{"formula": "slab model of the orthorhombic Pca21 Hf0.5Zr0.5O2 (100) surface (free-standing, 6 cation layers)", "case": "pristine surfaces, after in-plane lattice relaxation, polar axis [001], Hf and Zr occupying alternate planes, areas and face polarity assigned from the unrelaxed cut", "xc": "r²SCAN+rVV10", "remark": "not checked against measurements; the film left that phase as it relaxed, and what it became depends on the search; the k-mesh can miss a band edge", "E_vac − E_CBM at the positive polar face [eV]": 3.52, "electron affinity χ of the negatively poled surface [eV]": 3.51}
{"formula": "M-phase (P21/c) HfO2 (-101) film with 8 layers of metal ions and vacuum on both sides", "case": "4 H2O(ads) per side per cell, cell area 35 Å²", "xc": "one-shot HSE06 on r²SCAN+rVV10 orbitals and geometries", "remark": "not checked against measurements; some molecules are loosely bound and turn easily; sensitive to the arrangement of H; the k-mesh can miss a band edge", "bulk-referenced electron affinity (average of the two surfaces) [eV]": 1.92}